Calculated properties

| Formula | System | Theory | Remark | E(+2/+1) − EV in terms of the 4H-SiC valence band edge [eV] |
|---|---|---|---|---|
| C at an interstitial site near the interface between (11-20)-oriented 4H-SiC and its SiO2 overlayer | 0.9 Å into the amorphous SiO2 from interface 1, bonded to 1 C + 2 Si at charge +2, bonded to 1 C + 2 Si at charge -2 | HISS | one site in one model; its depth differs with its charge; the same calculation in HSE06 missed its lab check | 0.31 |